Simulation summary

| formula | space group | system | functional | remark | result |
|---|---|---|---|---|---|
| wolframite-type magnesium molybdate | - | (010) surface, 5.7 Å slab | r2SCAN | - | electron affinity 3.82 eV |
| monoclinic Hf3VS4Se4 | Pm, monoclinic | - | r²SCAN+D3(BJ) | - | average interlayer spacing 5.923 Å |
| monoclinic NbPd | C2/m, monoclinic | (100) surface, 9.1 Å slab | HSE06 | doubtful: it includes the strain energy of another functional's geometry | surface energy σ 1.98 J m⁻² |
| monoclinic Mg4PdBi | C2/c, monoclinic | - | TM | - | density of states within about 0.4 eV of the Fermi energy 0.350 states/eV per atom |
| trigonal Ni6Cu3Sn2Sb | P-3m1, trigonal | Li on the Ni site (next to 4 Cu, 1 Sb and 3 Sn), 1-in-24 replacement | r2SCAN | - | ΔE_sub -0.34 eV |
| monoclinic CaGe2O5 | - | Re on the Ca site, Re doping level: 16.7% | r2SCAN | doubtful: the result may have an error that comes from the set-up or the analysis | largest on-site spin moment 1.813 μB |
| trigonal In2Al4P5Sb | P3m1, trigonal | neutral Al interstitial, 36-site supercell | r2SCAN | - | maximum host-atom displacement 0.629 Å |
| tetragonal Hf2TiInC | P4/mmm, tetragonal | neutral C vacancy, 30-site supercell | PBEsol | - | density of states within about 0.4 eV of the Fermi energy 0.748 states/eV per atom |
| trigonal FeCo4Ni | P3m1, trigonal | (11-20) surface, 7.4 Å slab | HSE12 | doubtful: it includes the strain energy of another functional's geometry | surface energy σ 0.67 J m⁻² |
| rhombohedral Mg2Rh3Ge2 | R-3m, rhombohedral | (10-11) surface, 10.9 Å slab | HSE06 | - | density of states within about 0.2 eV of the Fermi energy 0.391 states/eV per atom |
| Ti5Ge2Sb | I4/mcm | neutral Ge vacancy, 32-atom cell, from the pure elements | r2SCAN | - | formation energy 3.34 eV |
| tetragonal Au4Al3 | I4/mmm, tetragonal | (110) surface, 12.2 Å slab | SevenNet-0 (machine-learned potential) | - | surface energy σ 0.35 J m⁻² |